{"compound": "Si", "space_group": "Fd-3m, cubic", "system": "ordered substitutional alloy with Zn occupying 1/16 of the Si sites, neutral Si15Zn supercell, space group F-43m, (111)[11-2] shear, all other stress components relaxed", "method": "DFT-PBEsol", "true shear stress at a shear strain of 21% [GPa]": 5.15, "true shear stress at a shear strain of 24.5% [GPa]": 5.40, "true shear stress at a shear strain of 28% [GPa]": 5.65, "true shear stress at a shear strain of 31.5% [GPa]": 5.62, "true shear stress at a shear strain of 35% [GPa]": 5.28}
{"compound": "AlN", "space_group": "P63mc, hexagonal", "system": "ordered substitutional alloy with Si occupying 1/8 of the Al sites, wurtzite, charge-neutral Al7SiN8 supercell, space group P3m1, (10-10)[-12-10] shear, other stress components relaxed", "method": "DFT-PBEsol", "true shear stress at a shear strain of 21% [GPa]": 15.2, "true shear stress at a shear strain of 24.5% [GPa]": 15.5, "true shear stress at a shear strain of 26.2% [GPa]": 15.2, "true shear stress at a shear strain of 28% [GPa]": 14.5}
{"compound": "C", "space_group": "Fd-3m", "system": "in shear on (111) along [1-10], other stresses relaxed", "method": "DFT-PBEsol", "true shear stress at a shear strain of 1.4% [GPa]": 6.94, "true shear stress at a shear strain of 3.5% [GPa]": 17.3, "true shear stress at a shear strain of 7% [GPa]": 34.2, "true shear stress at a shear strain of 10.5% [GPa]": 50.4, "true shear stress at a shear strain of 14% [GPa]": 65.3, "true shear stress at a shear strain of 17.5% [GPa]": 78.6}
{"compound": "cubic Ta", "space_group": "Im-3m, cubic", "system": "(112)[-1-11] shear loading, all other σ_ij = 0", "method": "RPBE", "true shear stress at a shear strain of 1.4% [GPa]": 0.73, "true shear stress at a shear strain of 3.5% [GPa]": 1.84, "true shear stress at a shear strain of 7% [GPa]": 3.58, "true shear stress at a shear strain of 10.5% [GPa]": 4.90, "true shear stress at a shear strain of 14% [GPa]": 5.59}
{"compound": "cubic Al", "space_group": "Fm-3m, cubic", "system": "sheared along [11-2] on (111) with all other stress components relaxed to a constant 2 GPa hydrostatic tension, stress and strain in excess of their hydrostatic values", "method": "DFT-PBEsol", "remark": "past the first instability in r2SCAN", "true shear stress at a shear strain of 17.5% [GPa]": 2.93, "true shear stress at a shear strain of 19.6% [GPa]": 2.99, "true shear stress at a shear strain of 21% [GPa]": 2.95, "true shear stress at a shear strain of 22.8% [GPa]": 2.86, "true shear stress at a shear strain of 24.5% [GPa]": 2.70}
{"compound": "hexagonal ZrB2", "space_group": "P6/mmm, hexagonal", "system": "AlB2 prototype, fully relaxed shear in the (11-22)[-1-123] slip system", "method": "DFT-r2SCAN", "true shear stress at a shear strain of 21% [GPa]": 35.1, "true shear stress at a shear strain of 24.5% [GPa]": 38.5, "true shear stress at a shear strain of 28% [GPa]": 40.7, "true shear stress at a shear strain of 31.5% [GPa]": 41.4, "true shear stress at a shear strain of 35% [GPa]": 41.4, "true shear stress at a shear strain of 38.5% [GPa]": 40.7}
{"compound": "SiC", "space_group": "P63mc", "system": "4H polytype, in shear on (11-22) along [-1-123], other stresses relaxed", "method": "DFT-PBEsol", "true shear stress at a shear strain of 21% [GPa]": 26.7, "true shear stress at a shear strain of 24.5% [GPa]": 28.7, "true shear stress at a shear strain of 28% [GPa]": 29.8, "true shear stress at a shear strain of 29.8% [GPa]": 30.0, "true shear stress at a shear strain of 31.5% [GPa]": 29.8, "true shear stress at a shear strain of 32.4% [GPa]": 29.8}
{"compound": "cubic Mo", "space_group": "Im-3m, cubic", "system": "(112)[11-1] shear loading, all other σ_ij = 0", "method": "DFT-PBEsol", "true shear stress at a shear strain of 1.4% [GPa]": 1.95, "true shear stress at a shear strain of 3.5% [GPa]": 4.79, "true shear stress at a shear strain of 7% [GPa]": 9.14, "true shear stress at a shear strain of 10.5% [GPa]": 12.6, "true shear stress at a shear strain of 14% [GPa]": 15.3, "true shear stress at a shear strain of 17.5% [GPa]": 17.1}
{"compound": "hexagonal GaN", "space_group": "P63mc, hexagonal", "system": "WZ, (10-10)[-12-10] shear loading, other σ_ij = 0", "method": "DFT-r2SCAN", "true shear stress at a shear strain of 1.4% [GPa]": 1.56, "true shear stress at a shear strain of 3.5% [GPa]": 3.95, "true shear stress at a shear strain of 7% [GPa]": 7.82, "true shear stress at a shear strain of 10.5% [GPa]": 11.3, "true shear stress at a shear strain of 14% [GPa]": 14.4, "true shear stress at a shear strain of 17.5% [GPa]": 17.0}